Computed values

Li2PbNpSe4 (lithium lead neptunium selenide) in P2/m, no. 10 by r2SCAN shifted to the HSE06 gap -> calculated onset above band gap 0.26 eV, onset of direct absorption at 10 per μm 2.81 eV, direct absorption at 589 nm 4.4 per μm, efficiency of an ideal solar cell 0.5 μm thick by direct absorption 24.0 %
MgWO3(TeO3) in R3, no. 146 by HSE06 -> calculated band gap 4.4 eV
CuNi2TeO6 in P1, no. 1 by r2SCAN+U -> volume 11 Å³ per atom
Ba2SnGeSe5 in Cmc21 by r2SCAN+rVV10 -> states at the Fermi level 0.25 per eV per atom
CrVO4-type titanium(III) phosphate by r2SCAN+U -> electron density of states mass 4.3 m_e, effective density of conduction states at 300 K 2.2e+20 per cm³, distance to the next conduction band of its spin 0.19 eV, hole mass 4.7 m_e, hole density of states mass 9.4 m_e, effective density of valence states at 300 K 7.3e+20 per cm³
Li3AmS3 (lithium americium sulfide) in R-3, no. 148 by r²SCAN -> mean Bader charge (Li) 0.88 e, mean Bader charge (Am) 1.74 e, mean Bader charge (S) -1.46 e
Cs3SnPSe7 in P-1, no. 2 by r2SCAN+rVV10 -> elastic constant (C24) -1.7 GPa, elastic constant (C25) 0.9 GPa, elastic constant (C26) -3.0 GPa, elastic constant (C34) -3.5 GPa, elastic constant (C35) 0.1 GPa, elastic constant (C36) -1.0 GPa
La2CuRuO6 (lanthanum copper ruthenium oxide) in C2/m, no. 12 by r²SCAN -> density 7.15 g/cm³
Ta3Sb in P4/mmm by r²SCAN -> field gradient Vzz (Sb) 4.62 ×10²¹ V/m², field gradient's asymmetry (Sb) 0.00, quadrupole coupling size (Sb) 60.6 MHz, highest NQR line (Sb) 18.2 MHz
Ca2Co5B4 (calcium cobalt boride) in Fmmm, no. 69 by r²SCAN -> mean Bader basin volume (Ca) 11.9 Å³, mean Bader basin volume (Co) 12.2 Å³, mean Bader basin volume (B) 9.6 Å³
CaAcAlS4 (calcium actinium aluminum sulfide) in P21/m, no. 11 by r²SCAN -> energy above hull 48 meV/atom, cohesive energy 5.05 eV/atom, density 4.11 g/cm³, formation energy with spin-orbit coupling -2.048 eV/atom
CsCd4Sb3 in P4/mmm by r2SCAN+rVV10 -> interband ε2 (3 eV) 17, interband ε2 (5 eV) 6.2